First-principles data

Hf₃S₃Se₂Te (space group P3m1) by r²SCAN+rVV10 -> density 6.880 g/cm³, mean distance to the nearest neighbour 2.621 Å, lattice constant a 3.718 Å, lattice constant c 18.49 Å, mean distance from the Hf site to its 6 nearest neighbours 2.641 Å
alpha-N (space group Pa-3) by HSE06+D3 -> density 1.091 g/cm³, mean distance to the nearest neighbour 1.102 Å [experiment: density = 1.03 g/cm³ (solid, corrected to 0 K)]
Y₂SiS (space group P4/mmm) by DFT (r2SCAN) -> density 4.264 g/cm³, mean distance to the nearest neighbour 2.847 Å, lattice constant a 4.034 Å, lattice constant c 5.695 Å, mean distance from the S site to its 6 nearest neighbours 2.851 Å
Ba₄PBr₅ (space group Immm) by DFT (r2SCAN) -> density 4.067 g/cm³, mean distance to the nearest neighbour 3.248 Å, lattice constant a 4.877 Å, lattice constant b 8.826 Å, lattice constant c 18.59 Å, mean distance from Br to its 3 nearest neighbours 3.283 Å
Ta₃PdZn₂ (space group P4/mmm) by DFT (r2SCAN) -> density 13.64 g/cm³, mean distance to the nearest neighbour 2.799 Å, lattice constant a 2.826 Å, lattice constant c 11.89 Å, mean distance from the Pd site to its 12 nearest neighbours 2.842 Å
MgIn2SeS3 (space group P1) by DFT (r2SCAN) -> density 3.859 g/cm³, mean distance to the nearest neighbour 2.482 Å, lattice constant a 5.691 Å, lattice constant b 5.740 Å, lattice constant c 6.894 Å, mean distance from Se to its 3 nearest neighbours 2.589 Å
Nb₂S₅ (space group P2₁/m) by r²SCAN+D3(BJ) -> density 3.553 g/cm³, mean distance to the nearest neighbour 2.273 Å, lattice constant a 7.909 Å, lattice constant b 4.718 Å, lattice constant c 8.672 Å, β of the conventional cell 91.54 °
Mg3La3Cu2AuZn3 (space group Imm2) by DFT (r2SCAN) -> density 6.481 g/cm³, mean distance to the nearest neighbour 3.012 Å, lattice constant a 4.951 Å, lattice constant b 14.90 Å, lattice constant c 7.014 Å, mean distance from Cu to its 8 nearest neighbours 3.026 Å
Pr₂CoCu₃B₄ (space group C222) by DFT-PBEsol -> density 7.683 g/cm³, mean distance to the nearest neighbour 2.190 Å, lattice constant a 4.982 Å, lattice constant b 9.994 Å, lattice constant c 4.988 Å, mean distance from Co to its 4 nearest neighbours 1.992 Å
Na₂YAgI₅Br (space group P1) by DFT-PBEsol -> density 4.348 g/cm³, mean distance to the nearest neighbour 2.801 Å, lattice constant a 7.678 Å, lattice constant b 7.680 Å, lattice constant c 8.287 Å, mean distance from I to its nearest neighbour 2.814 Å
Sc₂Cu₃In₂ (space group R3̄m) by DFT (r2SCAN) -> density 6.616 g/cm³, mean distance to the nearest neighbour 2.716 Å, lattice constant a 4.526 Å, lattice constant c 21.65 Å, mean distance from the Cu site to its first shell of neighbours 2.886 Å
KTlIn₂F₄ (space group Pm) by DFT (r2SCAN) -> density 5.756 g/cm³, mean distance to the nearest neighbour 2.376 Å, lattice constant a 5.785 Å, lattice constant b 4.697 Å, lattice constant c 5.840 Å, β of the conventional cell 93.46 °